{"compound": "α-cristobalite SiO2(101) with 4.9 single silanols per nm²", "system": "surface O atom (bonded to Si, and to Al of the adsorbate; 0.4 Å below the adsorbate-free surface's top heavy atom) beside the adsorbed product of the step O-AlCl2* + NH3 → O-AlCl(NH2)* + HCl (earlier: AlCl3 monomer binds at O-H and loses Cl as HCl), coverage 0.61 per nm²", "method": "r²SCAN on r²SCAN+rVV10 geometries", "remark": "the product may have lower forms", "Bader charge of O (ground state) [e]": -1.62, "Bader charge of O (with the core hole, counting its charge) [e]": -0.89}
{"compound": "hydroxylated (-111) face of monoclinic-phase HfO2 bearing 2.3 terminal and 2.3 bridging OH groups per square nanometer", "system": "surface O atom (bonded to 2 Hf, and to Ru of the adsorbate; 0.7 Å below the adsorbate-free surface's top heavy atom) beside the adsorbed product of the step O-H* + Ru(EtCp)2 → O-Ru(EtCp)* + EtCpH, surface coverage 0.76 nm⁻²", "method": "r²SCAN on r²SCAN+rVV10 geometries", "remark": "the product may have lower forms", "Bader charge of O (ground state) [e]": -1.21, "Bader charge of O (with the core hole, counting its charge) [e]": -0.76}
{"compound": "α-Al2O3", "space_group": "R-3c", "system": "C on Al's site next to interstitial O, charge -3", "method": "r2SCAN meta-GGA", "Bader charge of O (one atom 1.1 Å from the defect's centre) [e]": -1.38, "Bader charge of O (one atom 1.5 Å from the defect's centre) [e]": -1.43, "Bader charge of O (one atom 2.2 Å from the defect's centre) [e]": -1.63, "Bader charge of Al (one atom 2.3 Å from the defect's centre) [e]": 2.47, "Bader charge of Al (one atom 2.4 Å from the defect's centre) [e]": 2.51, "Bader charge of O (mean over 2 atoms 2.5 Å from the defect's centre) [e]": -1.63}
{"compound": "surface-hydroxylated m-ZrO2(-111) (4.5 OH_br/nm²)", "system": "surface O atom (bonded to 3 Zr, and to Zr of the adsorbate; 1.0 Å below the adsorbate-free surface's top heavy atom) beside the adsorbed product of the step O-Zr(NEtMe)3* + H2O → O-Zr(NEtMe)2(OH)* + HNEtMe (earlier: Zr(NEtMe)4 binds at O-H and loses NEtMe as HNEtMe), surface coverage 0.75 nm⁻²", "method": "r²SCAN on r²SCAN+rVV10 geometries", "remark": "the product may have lower forms", "Bader charge of O (ground state) [e]": -1.36, "Bader charge of O (with the core hole, counting its charge) [e]": -0.84}